Computed values

r²SCAN gives Li$_{2}$LaAlO$_{4}$ in I-42m an O 2p orbital occupancy per atom of 5.1 and an occupied O 2p band center relative to the valence band maximum of -1.52 eV.
r²SCAN gives KAlAs$_{2}$O$_{7}$ in P-1 a K 3p orbital occupancy per atom of 6.0, an occupied K 3p band center relative to the valence band maximum of -11.12 eV, an Al 3p orbital occupancy per atom of 0.7, an occupied Al 3p band center relative to the valence band maximum of -4.57 eV, an As 4s orbital occupancy per atom of 0.5 and an occupied As 4s band center relative to the valence band maximum of -8.76 eV.
r²SCAN predicts that Y$_{2}$AlGe$_{6}$ in C2/m has a Ge 4p orbital occupancy per atom of 2.8 and an occupied Ge 4p band centre relative to E$_{F}$ of -3.72 eV.
r2SCAN+rVV10 gives C$_{8}$H$_{8}$Br$_{2}$F$_{2}$ in P2$_{1}$/c a C 2p orbital occupancy per atom of 2.7, an occupied C 2p band center relative to the valence band maximum of -4.13 eV, a H 1s orbital occupancy per atom of 0.7, an occupied H 1s band center relative to the valence band maximum of -4.64 eV, a Br 4p orbital occupancy per atom of 5.1 and an occupied Br 4p band center relative to the valence band maximum of -1.63 eV.
r²SCAN predicts that Mg$_{2}$AgGe$_{2}$ in P4/mbm has an Ag 4d orbital occupancy per atom of 9.8, an occupied Ag 4d band centre relative to E$_{F}$ of -5.35 eV, a Ge 4s orbital occupancy per atom of 1.7, an occupied Ge 4s band centre relative to E$_{F}$ of -8.77 eV, a Ge 4p orbital occupancy per atom of 3.7 and an occupied Ge 4p band centre relative to E$_{F}$ of -3.28 eV.
r²SCAN gives La$_{2}$Pd$_{3}$Ga$_{4}$Sn in P-4m2 a Sn 5p orbital occupancy per atom of 2.6 and an occupied Sn 5p band centre relative to E$_{F}$ of -3.59 eV.
r²SCAN predicts that MoNi$_{6}$Ga in P4/mmm has a Mo 4d orbital occupancy per atom of 5.3, an occupied Mo 4d band centre relative to E$_{F}$ of -3.88 eV, a Ni 3d orbital occupancy per atom of 8.8, an occupied Ni 3d band centre relative to E$_{F}$ of -2.40 eV, a Ga 4s orbital occupancy per atom of 1.3 and an occupied Ga 4s band centre relative to E$_{F}$ of -7.87 eV.
r2SCAN+rVV10 gives LaGaP in C2/m a P 3p orbital occupancy per atom of 3.7 and an occupied P 3p band centre relative to E$_{F}$ of -2.81 eV.
r²SCAN predicts that MoRhPt$_{2}$ in Pmm2 has a Mo 4d orbital occupancy per atom of 5.1, an occupied Mo 4d band centre relative to E$_{F}$ of -3.10 eV, a Rh 4d orbital occupancy per atom of 8.2, an occupied Rh 4d band centre relative to E$_{F}$ of -2.98 eV, a Pt 5d orbital occupancy per atom of 8.9 and an occupied Pt 5d band centre relative to E$_{F}$ of -3.83 eV.
r²SCAN predicts that Y3Ga2Si2 in C2/m has an Y 4d orbital occupancy per atom of 2.1, an occupied Y 4d band centre relative to E$_{F}$ of -2.07 eV, a Ga 4s orbital occupancy per atom of 1.0, an occupied Ga 4s band centre relative to E$_{F}$ of -7.37 eV, a Ga 4p orbital occupancy per atom of 2.4 and an occupied Ga 4p band centre relative to E$_{F}$ of -3.06 eV.
r²SCAN gives MoCo$_{2}$Ir in Cmcm a Mo 4d orbital occupancy per atom of 5.3, an occupied Mo 4d band centre relative to E$_{F}$ of -3.39 eV, a Co 3d orbital occupancy per atom of 7.8, an occupied Co 3d band centre relative to E$_{F}$ of -2.35 eV, an Ir 5d orbital occupancy per atom of 7.9 and an occupied Ir 5d band centre relative to E$_{F}$ of -3.73 eV.
r2SCAN+rVV10 predicts that PtTi$_{2}$Te$_{6}$ in P-31m has a Pt 5d orbital occupancy per atom of 8.9, an occupied Pt 5d band centre relative to E$_{F}$ of -4.42 eV, a Ti 3d orbital occupancy per atom of 2.8, an occupied Ti 3d band centre relative to E$_{F}$ of -2.65 eV, a Te 5s orbital occupancy per atom of 1.9 and an occupied Te 5s band centre relative to E$_{F}$ of -11.65 eV.
r2SCAN+rVV10 gives SrYAuTe3 in Pnma an Y 4d orbital occupancy per atom of 1.9, an Au 5d orbital occupancy per atom of 9.8, an occupied Au 5d band center relative to the valence band maximum of -4.24 eV, a Te 5s orbital occupancy per atom of 1.8, an occupied Te 5s band center relative to the valence band maximum of -11.17 eV and a Te 5p orbital occupancy per atom of 4.8.
r²SCAN predicts that Cs2TiO(P2O7) in P212121 has an O 2p orbital occupancy per atom of 5.0 and an occupied O 2p band center relative to the valence band maximum of -2.41 eV.
r²SCAN gives CaSiP$_{2}$ in I-42d a Si 3p orbital occupancy per atom of 2.5, a P 3p orbital occupancy per atom of 4.2 and an occupied P 3p band center relative to the valence band maximum of -2.80 eV.
r2SCAN+U predicts that TlVW2O8 in P-3m1 has a Tl 6s orbital occupancy per atom of 1.9, an occupied Tl 6s band center relative to the valence band maximum of -3.59 eV, a Tl 6p orbital occupancy per atom of 0.4, an occupied Tl 6p band center relative to the valence band maximum of -4.35 eV, a V 3d orbital occupancy per atom of 3.0 and an occupied V 3d band center relative to the valence band maximum of -2.43 eV.
r²SCAN predicts that Ba5Zn4Ga in P4/mmm has a Ba 5p orbital occupancy per atom of 6.0, an occupied Ba 5p band centre relative to E$_{F}$ of -14.05 eV, a Zn 3d orbital occupancy per atom of 10, an occupied Zn 3d band centre relative to E$_{F}$ of -7.24 eV, a Ga 4s orbital occupancy per atom of 1.7 and an occupied Ga 4s band centre relative to E$_{F}$ of -5.52 eV.
r²SCAN gives Ca3Ga2Al4 in C2/m a Ga 4s orbital occupancy per atom of 1.1, an occupied Ga 4s band centre relative to E$_{F}$ of -6.84 eV, a Ga 4p orbital occupancy per atom of 2.7, an occupied Ga 4p band centre relative to E$_{F}$ of -2.68 eV, an Al 3p orbital occupancy per atom of 2.6 and an occupied Al 3p band centre relative to E$_{F}$ of -2.53 eV.
r²SCAN predicts that La$_{6}$RhIr$_{2}$N in R3 has an Ir 5d orbital occupancy per atom of 8.0, an occupied Ir 5d band centre relative to E$_{F}$ of -2.68 eV, a N 2p orbital occupancy per atom of 4.0 and an occupied N 2p band centre relative to E$_{F}$ of -2.76 eV.
r²SCAN gives ordered Zr$_{2}$In$_{0.5}$Ga$_{0.5}$C in P-6m2 a Ga 4s orbital occupancy per atom of 1.3, an occupied Ga 4s band centre relative to E$_{F}$ of -5.62 eV, a Ga 4p orbital occupancy per atom of 2.2, an occupied Ga 4p band centre relative to E$_{F}$ of -1.73 eV, a C 2p orbital occupancy per atom of 3.3 and an occupied C 2p band centre relative to E$_{F}$ of -3.12 eV.
r²SCAN predicts that Ba$_{2}$SrWN$_{4}$ in Pmn2$_{1}$ has a Ba 5p orbital occupancy per atom of 5.9, an occupied Ba 5p band center relative to the valence band maximum of -12.19 eV, a W 5d orbital occupancy per atom of 3.8, an occupied W 5d band center relative to the valence band maximum of -3.30 eV, a N 2p orbital occupancy per atom of 4.4 and an occupied N 2p band center relative to the valence band maximum of -1.98 eV.
r²SCAN gives RbSi2O4(OH) in Pna21 a Rb 4p orbital occupancy per atom of 6.0, an occupied Rb 4p band center relative to the valence band maximum of -8.16 eV, a H 1s orbital occupancy per atom of 0.4, an occupied H 1s band center relative to the valence band maximum of -6.25 eV, a Si 3p orbital occupancy per atom of 0.9 and an occupied Si 3p band center relative to the valence band maximum of -4.57 eV.
r²SCAN predicts that Ca$_{2}$Cu$_{4}$Ga$_{5}$ in Immm has a Cu 3d orbital occupancy per atom of 9.7, an occupied Cu 3d band centre relative to E$_{F}$ of -3.36 eV, a Ga 4s orbital occupancy per atom of 1.2, an occupied Ga 4s band centre relative to E$_{F}$ of -6.73 eV, a Ga 4p orbital occupancy per atom of 2.7 and an occupied Ga 4p band centre relative to E$_{F}$ of -3.14 eV.
r²SCAN gives CsGa(SeO$_{3}$)$_{2}$ in C2/m a Cs 5p orbital occupancy per atom of 6.0, an occupied Cs 5p band center relative to the valence band maximum of -5.78 eV, a Ga 4s orbital occupancy per atom of 0.5, an occupied Ga 4s band center relative to the valence band maximum of -6.31 eV, a Ga 4p orbital occupancy per atom of 0.8 and an occupied Ga 4p band center relative to the valence band maximum of -4.44 eV.
r²SCAN predicts that Cu$_{2}$Zn$_{4}$Al in Cmmm has a Cu 3d orbital occupancy per atom of 9.8, an occupied Cu 3d band centre relative to E$_{F}$ of -3.80 eV, a Zn 3d orbital occupancy per atom of 10, an occupied Zn 3d band centre relative to E$_{F}$ of -8.16 eV, an Al 3p orbital occupancy per atom of 2.9 and an occupied Al 3p band centre relative to E$_{F}$ of -4.32 eV.
r²SCAN predicts that Sc$_{6}$ZrIn in P4/mmm has an In 5p orbital occupancy per atom of 2.9 and an occupied In 5p band centre relative to E$_{F}$ of -1.87 eV.
r²SCAN predicts that Ba$_{4}$AgIn$_{3}$ in P4/mmm has an In 5p orbital occupancy per atom of 2.6 and an occupied In 5p band centre relative to E$_{F}$ of -1.04 eV.
r²SCAN gives shandite-type Rh$_{3}$Sn$_{2}$S$_{2}$ a S 3p orbital occupancy per atom of 4.4 and an occupied S 3p band centre relative to E$_{F}$ of -4.80 eV.
r²SCAN gives Mg$_{2}$FeRh$_{4}$Sn in P4/mmm a Sn 5p orbital occupancy per atom of 2.9 and an occupied Sn 5p band centre relative to E$_{F}$ of -4.16 eV.
r2SCAN+U gives cobalt(II) antimonate (CoSb$_{2}$O$_{6}$) in P4$_{2}$/mnm a Co 3d orbital occupancy per atom of 7.2, an occupied Co 3d band center relative to the valence band maximum of -2.24 eV, a Sb 5s orbital occupancy per atom of 0.7, an occupied Sb 5s band center relative to the valence band maximum of -9.17 eV, a Sb 5p orbital occupancy per atom of 1.1 and an occupied Sb 5p band center relative to the valence band maximum of -5.73 eV.
r²SCAN predicts that Sc$_{4}$InGeN$_{2}$ in P-6m2 has a Sc 3d orbital occupancy per atom of 1.7, an occupied Sc 3d band centre relative to E$_{F}$ of -2.56 eV, an In 5s orbital occupancy per atom of 1.2, an occupied In 5s band centre relative to E$_{F}$ of -5.24 eV, an In 5p orbital occupancy per atom of 2.4 and an occupied In 5p band centre relative to E$_{F}$ of -2.31 eV.
r²SCAN predicts that Cs$_{2}$In$_{2}$(Te$_{4}$O$_{10}$)(TeO$_{3}$)$_{2}$ in P-1 has a Cs 5p orbital occupancy per atom of 6.0, an occupied Cs 5p band center relative to the valence band maximum of -6.00 eV, an In 5s orbital occupancy per atom of 0.5, an occupied In 5s band center relative to the valence band maximum of -5.24 eV, an In 5p orbital occupancy per atom of 0.8 and an occupied In 5p band center relative to the valence band maximum of -3.71 eV.